1. TaV2O6N [Pa-3]: r²SCAN shear modulus 44 GPa, Young's modulus 113 GPa
2. NaGeB6 [No. 74]: HSE calculated least direct gap 3.09 eV
3. ErPd5As [P4/mmm], (001) surface: r²SCAN surface energy 1.20 J/m²
4. TaSiP [P4/nmm], spin-orbit: if heavy: the Boltzmann equation for a metal (on r2SCAN's electron-phonon coupling, with PBEsol's spin-orbit correction) phonon-limited resistivity at 300 K 53.74 μΩ cm, phonon-limited resistivity at 300 K along the best direction in r2SCAN, with any correction for spin-orbit coupling 49.51 μΩ cm, ratio of the highest to the lowest resistivity by direction in r2SCAN, with any correction for spin-orbit coupling 1.31, mean free path of electrons at 300 K in r2SCAN, with any correction for spin-orbit coupling 7.4 nm, Drude lifetime of the electrons at 300 K in r2SCAN, with any correction for spin-orbit coupling 15.8 fs, resistivity at 300 K of a square wire 8 nm wide in r2SCAN, with any correction for spin-orbit coupling 84.6 μΩ cm